First-principles data

Calculations on Sn at the Al position (Sn_Al) (site 3 of 3) in Ca₂MgAu₃Al₄ (#21) (1 of 12 replaced) with HISS yield an average DOS within approximately ±0.4 eV of the Fermi level of 0.410 states/eV per atom.

With DFT (LDA), we obtain for a neutral In vacancy (site 1 of 4) in ZnIn5Te8 (C2) (28-atom cell) an average DOS within approximately ±0.4 eV of the Fermi level of 0.286 states/eV per atom.

Calculations on TiHf₂NbO₈ (#1) with DFT-r2SCAN yield an average DOS within approximately ±0.4 eV of the Fermi level of 0.249 states/eV per atom, a DOS spin polarization near EF of 79.70 % and a max. atomic spin moment ms of 0.510 Bohr magnetons.

Calculations on a neutral vacancy on the Nb sublattice (V_Nb) (site 2 of 6) in Nb₁₄WPt (#65) (simulation box of 32 atoms) with r²SCAN+D3(BJ) yield an average DOS within approximately ±0.4 eV of the Fermi level of 0.948 states/eV per atom.

With EV93, we obtain for Sn at the Ti position (Sn_Ti) in corundum-type titanium(III) oxide (#167) (1 of 16 replaced) (remark: doubtful: the average over energy may be far from the value at the Fermi level itself, and can even change the other way) an average DOS within approximately ±0.4 eV of the Fermi level of 0.501 states/eV per atom.

With DFT-r2SCAN, we obtain for Ti at the Hf position (Ti_Hf) in Hf₂FeIr (#225) (1 of 16 replaced) (remark: doubtful) an average DOS within approximately ±0.4 eV of the Fermi level of 0.431 states/eV per atom, a DOS spin polarization near EF of 42.21 %, a net spin magnetic moment per cell of 7.87 Bohr magnetons and a max. atomic spin moment ms of 1.794 Bohr magnetons.

Calculations on IrCo2Ni (P4/mmm) with DFT (LDA) yield an average DOS within approximately ±0.4 eV of the Fermi level of 1.518 states/eV per atom, a DOS spin polarization near EF of -17.78 % and a max. atomic spin moment ms of 1.474 Bohr magnetons.

Calculations on In substituting for Ge in Mn3Ge (P63/mmc) (25% In) with DFT-r2SCAN yield an average DOS within approximately ±0.4 eV of the Fermi level of 0.750 states/eV per atom, a DOS spin polarization near EF of -42.89 %, a net spin magnetic moment per cell of 43.52 Bohr magnetons and a max. atomic spin moment ms of 3.730 Bohr magnetons.

Calculations on Ni at the Pt position (Ni_Pt) in La₂PtAuZn₄ (#38) (1 of 4 replaced) with r²SCAN+rVV10 yield an average DOS within approximately ±0.4 eV of the Fermi level of 0.524 states/eV per atom.

With DFT-PBEsol, we obtain for In at the Si position (In_Si) (next to 4 Hf and 4 Si) in hafnium disilicide (HfSi₂) (#15) (1 of 20 replaced) an average DOS within approximately ±0.4 eV of the Fermi level of 0.232 states/eV per atom.

Calculations on a neutral vacancy on the Ag sublattice (V_Ag) in HfAuAg (#129) (simulation box of 24 atoms) with DFT-PBEsol yield an average DOS within approximately ±0.4 eV of the Fermi level of 0.420 states/eV per atom.

With DFT-PBEsol, we obtain for Mg at the Ti position (Mg_Ti) in Ti₂Mo₂Ru (#139) (1 of 10 replaced) an average DOS within approximately ±0.4 eV of the Fermi level of 0.640 states/eV per atom.

Calculations on Bi at the Si position (Bi_Si) (site 2 of 2) in Ge₉Si₂C (#156) (1 of 6 replaced) with DFT-r2SCAN yield an average DOS within approximately ±0.4 eV of the Fermi level of 0.126 states/eV per atom.

With HSE12s, we obtain for a neutral vacancy on the Ru sublattice (V_Ru) in RuFeIr₄ (#47) (simulation box of 36 atoms) an average DOS within approximately ±0.4 eV of the Fermi level of 0.666 states/eV per atom, a DOS spin polarization near EF of -6.88 %, a net spin magnetic moment per cell of 20.33 Bohr magnetons and a max. atomic spin moment ms of 3.763 Bohr magnetons.

With vdW-DF3-opt1, we obtain for neutral interstitial Ba (Baᵢ) in Ba₂Pd₆AlB (#12) (simulation box of 30 atoms) an average DOS within approximately ±0.4 eV of the Fermi level of 0.386 states/eV per atom.

With DFT-r2SCAN, we obtain for Rh at the Si position (Rh_Si) in CaF2-type cobalt disilicide (1 of 16 replaced) an average DOS within approximately ±0.4 eV of the Fermi level of 0.334 states/eV per atom.